Simulation summary

LaRh<sub>2</sub>B<sub>2</sub>C (I4/mmm), (100)-oriented surface, 5.8 Å slab | PET-MAD-S 1.6 (machine-learned potential) | surface energy 2.0 J/m²
Pb<sub>3</sub>Se<sub>2</sub>Te (Immm), (001)-oriented surface, 13.2 Å slab | DFT (r2SCAN) | surface energy 0.3 J/m²
SrCuSb (P6<sub>3</sub>/mmc), (11-20)-oriented surface, 4.5 Å slab | DFT-PBE (remark: doubtful: it includes the strain energy of another functional's geometry) | surface energy 0.7 J/m²
NiCu<sub>2</sub> (Immm), (010)-oriented surface, 8.8 Å slab | DFT-PBEsol | surface energy 2.1 J/m²
Hf<sub>2</sub>TiC<sub>3</sub> (P-3m1), (10-10)-oriented surface, 8.4 Å slab | DFT (r2SCAN) (remark: doubtful: it includes the strain energy of another functional's geometry) | surface energy 4.1 J/m²
Ge<sub>2</sub>Sb<sub>2</sub>Te<sub>5</sub> (Cm), (010)-oriented surface, 12.2 Å slab | PET-OMat-S (machine-learned potential) | surface energy 0.1 J/m²
Pd (Fm-3m), (001)-oriented surface, 9.9 Å slab | EAM (force field) | surface energy 1.4 J/m² [observed: Pd (fcc, Fm-3m): mean surface energy = 2.1 J/m²]
Au<sub>3</sub>CuSn<sub>4</sub> (C2/m), (100)-oriented surface, 16.1 Å slab | DFT (LDA) (remark: doubtful: it includes the strain energy of another functional's geometry) | surface energy 1.3 J/m²